formula	space group	system	functional	remark	result
hexagonal AlNiZr(10-10) surface	P-62m	d_slab = 6.0 Å	LDA	-	electron work function 3.41 eV
VCuO4	Imma	-	rev-vdW-DF2	doubtful: the average over energy may be far from the value at the Fermi level itself, and can even change the other way	density of states within about 0.4 eV of the Fermi energy 0.297 states/eV per atom
Zr2AlN3	I4/mmm	(001) surface, 6.7 Å film	PBEsol	-	surface energy per unit area 1.89 J m-2
tetragonal InScY2N4(100) surface	I-4m2	d_slab = 7.2 Å	PBE	-	IP 3.68 eV
rhombohedral Al2TeSe	R3m	-	PET-OMat-S+D3(BJ) (machine-learned potential)	-	formation energy from the elements -0.43 eV/atom
Al3As2Sb	Imm2	(010) surface, 12.5 Å film	PW91	-	electron affinity (EA) 4.27 eV
CuPt-ordered AlGaAs2(11-20) surface	-	d_slab = 6.1 Å	HSEsol	-	electron affinity (EA) 4.77 eV
rhombohedral ScInNP(11-20) surface	R3m	d_slab = 3.8 Å	PBEsol	-	average nearest-neighbor distance ⟨dNN⟩ 2.129 Å; z_max − z_min of the slab's atomic positions 2.564 Å; shortest interatomic distance 1.985 Å